formula  case  theory  remark  result
Pd–In pair (neutral atoms, isolated)  lowest electronic state found, classical scattering, repulsive part of the potential, vs. center-of-mass energy  scalar-relativistic r2SCAN  not checked against measurements  σMT(E = 100 eV) 5.30 Å²; σMT(E = 300 eV) 3.42 Å²; σMT(E = 1000 eV) 1.91 Å²; σMT(E = 3000 eV) 1.05 Å²
Cu_In defect in a free-standing InSe monolayer  -  dielectric-dependent range-separated hybrid r2SCAN  the defect holds the carrier little better than the perfect sheet does; such values missed their lab check  ε(+2/+1) − Ev 0.04 eV; Ec − ε(+2/+1) 3.14 eV; vacuum-referenced (+2/+1) charge transition level -6.90 eV